First-principles data

Crystal	System	Method	Remark	Bader charge of the reacting Ga atom at the transition state [e]	Bader charge of the reacting N atom at the transition state [e]
hydroxylated β-Ga2O3(010) with a terminal-OH coverage of 5.8 per nm² and a bridging-OH coverage of 5.8 per nm²	reaction O-Ga(NMe2)2* + H2O → O-Ga(NMe2)(OH)* + HNMe2 (co-reactant's ligand exchange; following O-H* + Ga(NMe2)3 → O-Ga(NMe2)2* + HNMe2; the grafted Ga is bonded to one O and one OH of the surface), 1.37 nm² cell	r2SCAN+rVV10	the saddle covers only a later part of the step	1.81	-1.18